DFT results

Fe4Pt2Pd2Ni (C2/m), (100) surface, 16.1 Å film
functional: r2SCAN
magnetic moment per atom: 1.7 μB per atom